Simulation summary

When Na3Li3In2F12 [Ia-3d] is calculated with r²SCAN, the heat of formation is -3.00 eV per atom.